DFT results

Sc8RuCu2 (C2/m) / r2SCAN meta-GGA / electronic DOS at the Fermi energy: 0.43 per eV per atom
chromium phosphide (P63/mmc) / r2SCAN meta-GGA / electronic DOS at the Fermi energy: 0.42 per eV per atom
HfMn2Ga4 (I4/mmm) / r2SCAN meta-GGA / electronic DOS at the Fermi energy: 0.37 per eV per atom
Zr4SnTe5 (C2/m) / r²SCAN+rVV10 / electronic DOS at the Fermi energy: 0.43 per eV per atom
Ca2Pd4Ga5 (Fmmm) / r2SCAN meta-GGA / electronic DOS at the Fermi energy: 0.42 per eV per atom
BaPdZn (P-6m2) / r2SCAN meta-GGA / electronic DOS at the Fermi energy: 0.43 per eV per atom
Sr3RhGe3 (Cmcm) / r2SCAN meta-GGA / electronic DOS at the Fermi energy: 0.54 per eV per atom
Ca2Co2Ni15 (R-3m) / r2SCAN meta-GGA / electronic DOS at the Fermi energy: 0.91 per eV per atom
HoRuGe (Pnma) / r2SCAN meta-GGA / electronic DOS at the Fermi energy: 0.75 per eV per atom
Y2RhAl3 (P63/mmc) / r2SCAN meta-GGA / electronic DOS at the Fermi energy: 0.54 per eV per atom
BiVSe2 (C2) / r2SCAN meta-GGA / electronic DOS at the Fermi energy: 0.17 per eV per atom
V7Ru6B8 (P6/m) / r2SCAN meta-GGA / electronic DOS at the Fermi energy: 0.40 per eV per atom